Calculated properties

[r²SCAN] H_i in a-In-Sn-Zn-O (In:Sn:Zn = 4:1:1), O–(2 In, 2 Zn) sites, mean value (remark: a learned potential made the glass; not checked against measurements): energy relative to the average O site (charge +1) = -0.25 eV